## wurtzite AlN, hafnium-vacancy pair (Hf_Al–V_Al), charge +1, spin 3/2, about Cs symmetry, nucleus: Al with 4 N at 1.85 to 1.89 Å, 3.82 Å from the atom with the most spin, mean of 2 alike
HSE06 hybrid DFT results
remark: the ground state is unsure; the isotropic part lacks core polarization
²⁷Al principal hyperfine constant Aii (smallest in magnitude): -7.70 MHz
intermediate-magnitude principal component of A(²⁷Al): -9.05 MHz
largest-magnitude principal component of A(²⁷Al): -9.26 MHz